Simulation summary

PBEsol+DMFT at 600 K, paramagnetic predicts that Hf2VO6 (hafnium vanadium oxide) (P4_2/mnm, no. 136) (double counting: following, bands: pbesol, kelvin: 600) has a DMFT band gap in the paramagnetic phase of 0.6 eV, a largest long-time local moment (z component, paramagnetic DMFT) of 1.00 μ_B and a maximum DMFT instantaneous local moment √⟨m_z²⟩ of 1.52 μ_B.

PBEsol+DMFT at 600 K, paramagnetic gives RbNiO2 (rubidium nickel oxide) (I-42d, no. 122) (double counting: following, bands: pbesol, kelvin: 600) a DMFT band gap in the paramagnetic phase of 2.4 eV, a largest long-time local moment (z component, paramagnetic DMFT) of 2.61 μ_B and a maximum DMFT instantaneous local moment √⟨m_z²⟩ of 2.67 μ_B.

r2SCAN+DMFT at 600 K, paramagnetic gives V3(BO3)2 (Pnnm, no. 58) (double counting: following, bands: r2scan, kelvin: 600) a DMFT band gap in the paramagnetic phase of 3.7 eV, a largest long-time local moment (z component, paramagnetic DMFT) of 2.95 μ_B and a maximum DMFT instantaneous local moment √⟨m_z²⟩ of 3.01 μ_B.

PBEsol+DMFT at 600 K, paramagnetic predicts that Mg2CoO4 (magnesium cobalt oxide) (Cmmm, no. 65) (double counting: following, bands: pbesol, kelvin: 600) has a DMFT band gap in the paramagnetic phase of 0.6 eV, a largest long-time local moment (z component, paramagnetic DMFT) of 1.05 μ_B and a maximum DMFT instantaneous local moment √⟨m_z²⟩ of 1.58 μ_B.

PBEsol+DMFT at 600 K, paramagnetic gives Ba2CrS4 (barium chromium sulfide) (Pnma, no. 62) (double counting: following, bands: pbesol, kelvin: 600) a DMFT band gap in the paramagnetic phase of 0.3 eV, a largest long-time local moment (z component, paramagnetic DMFT) of 2.01 μ_B and a maximum DMFT instantaneous local moment √⟨m_z²⟩ of 2.49 μ_B.

PBEsol+DMFT at 600 K, paramagnetic gives AlVBO4 (Pnma) (double counting: following, bands: pbesol, kelvin: 600) a DMFT band gap in the paramagnetic phase of 4.4 eV, a largest long-time local moment (z component, paramagnetic DMFT) of 2.96 μ_B and a maximum DMFT instantaneous local moment √⟨m_z²⟩ of 3.02 μ_B.

PBEsol+DMFT at 600 K, paramagnetic gives CoIr2O4 (Fd-3m) (double counting: following, bands: pbesol, kelvin: 600) a DMFT band gap in the paramagnetic phase of 1.5 eV, a largest long-time local moment (z component, paramagnetic DMFT) of 2.88 μ_B and a maximum DMFT instantaneous local moment √⟨m_z²⟩ of 2.91 μ_B.

PBEsol+DMFT at 600 K, paramagnetic predicts that ZnNiBO4 (Pnma, no. 62) (double counting: following, bands: pbesol, kelvin: 600) has a DMFT band gap in the paramagnetic phase of 0.5 eV, a largest long-time local moment (z component, paramagnetic DMFT) of 1.02 μ_B and a maximum DMFT instantaneous local moment √⟨m_z²⟩ of 1.37 μ_B.

PBEsol+DMFT at 600 K, paramagnetic predicts that Co2GeS4 (Pmn2_1, no. 31) (double counting: following, bands: pbesol, kelvin: 600) has a DMFT band gap in the paramagnetic phase of 1.9 eV, a largest long-time local moment (z component, paramagnetic DMFT) of 2.74 μ_B and a maximum DMFT instantaneous local moment √⟨m_z²⟩ of 2.79 μ_B.

PBEsol+DMFT at 600 K, paramagnetic predicts that La2MoO5 (lanthanum molybdenum oxide) (Pnma, no. 62) (double counting: following, bands: pbesol, kelvin: 600) has a DMFT band gap in the paramagnetic phase of 0.6 eV, a largest long-time local moment (z component, paramagnetic DMFT) of 1.77 μ_B and a maximum DMFT instantaneous local moment √⟨m_z²⟩ of 2.15 μ_B.

PBEsol+DMFT at 600 K, paramagnetic gives Li2FeO3 (lithium iron oxide) (C2/m, no. 12) (double counting: following, bands: pbesol, kelvin: 600) a DMFT band gap in the paramagnetic phase of 0.3 eV, a largest long-time local moment (z component, paramagnetic DMFT) of 3.95 μ_B and a maximum DMFT instantaneous local moment √⟨m_z²⟩ of 4.06 μ_B.

PBEsol+DMFT at 600 K, paramagnetic predicts that Co2Ge3S8 (P-4, no. 81) (double counting: following, bands: pbesol, kelvin: 600) has a DMFT band gap in the paramagnetic phase of 1.9 eV, a largest long-time local moment (z component, paramagnetic DMFT) of 2.77 μ_B and a maximum DMFT instantaneous local moment √⟨m_z²⟩ of 2.82 μ_B.

PBEsol+DMFT at 600 K, paramagnetic gives MnAlB3O7 (Cmme) (double counting: following, bands: pbesol, kelvin: 600) a DMFT band gap in the paramagnetic phase of 6.1 eV, a largest long-time local moment (z component, paramagnetic DMFT) of 4.92 μ_B and a maximum DMFT instantaneous local moment √⟨m_z²⟩ of 4.93 μ_B.

PBEsol+DMFT at 600 K, paramagnetic predicts that LuNiO2 (lutetium nickel oxide) (P6_3/mcm, no. 193) (double counting: following, bands: pbesol, kelvin: 600) has a DMFT band gap in the paramagnetic phase of 1.9 eV, a largest long-time local moment (z component, paramagnetic DMFT) of 1.00 μ_B and a maximum DMFT instantaneous local moment √⟨m_z²⟩ of 1.12 μ_B.

PBEsol+DMFT at 600 K, paramagnetic gives BaVSi2O6 (I4/m, no. 87) (double counting: following, bands: pbesol, kelvin: 600) a DMFT band gap in the paramagnetic phase of 0.0 eV, a largest long-time local moment (z component, paramagnetic DMFT) of 2.44 μ_B and a maximum DMFT instantaneous local moment √⟨m_z²⟩ of 2.67 μ_B.

PBEsol+DMFT at 600 K, paramagnetic gives 2H-BaMnO3 (P63/mmc) (double counting: following, bands: pbesol, kelvin: 600) a DMFT band gap in the paramagnetic phase of 1.7 eV, a largest long-time local moment (z component, paramagnetic DMFT) of 2.88 μ_B and a maximum DMFT instantaneous local moment √⟨m_z²⟩ of 3.10 μ_B.